First-principles data

GGA-PBEsol predicts that monoclinic RuAgCu2 [No. 10] (+2.4% (001) biaxial strain) has a theoretical band gap of 0.00 eV. MS-PBEl gives AuLi2 [I41/amd] a theoretical band gap of 0.00 eV. DFT-LDA gives triclinic Pb5GeO8 [No. 2] a theoretical band gap of 2.23 eV. HSE06+D3(BJ) gives orthorhombic Ta3ReS6Se2 [No. 44] a theoretical band gap of 0.00 eV. r²SCAN predicts that hexagonal FeRh3 [No. 194] (remark: not the ground state) has a theoretical band gap of 0.00 eV. In the lab, NbC0.5 (alloy, orthorhombic) shows a band gap of 0 eV (a metal, no gap). HSEsol gives trigonal niobium hemicarbide (Nb2C) [No. 164] a theoretical band gap of 0.00 eV. HSE predicts that orthorhombic PbMg2Se2Te [No. 71] (under uniaxial strain of +1.5% in the [001] direction) has a theoretical band gap of 1.02 eV. HSE predicts that rhombohedral Cs4CrSiBr12 [No. 166] has a theoretical band gap of 0.00 eV. PBEsol+SOC gives cubic PoSe3 [No. 229] (+0.75% (001) biaxial strain) a theoretical band gap of 0.00 eV. HSE gives rhombohedral MnTiCl6 [No. 148] a theoretical band gap of 2.82 eV. HSE gives orthorhombic ZnHg4SeTe4 [No. 44] a theoretical band gap of 0.16 eV. r²SCAN predicts that FeCo4In5 [P4/mmm] (+1.6% uniaxial strain along [110]) has a theoretical band gap of 0.00 eV. HSE gives orthorhombic Na3ReO4 [No. 44] a theoretical band gap of 3.21 eV. HSE predicts that monoclinic CaLi4As2 [No. 12] (fixed CaLi4P2 cell) has a theoretical band gap of 1.44 eV. rev-vdW-DF2 gives Nb2SiSe2 [R-3m] a theoretical band gap of 0.00 eV. LDA (VWN) gives cubic Sr3CaO4 [No. 221] a theoretical band gap of 3.16 eV.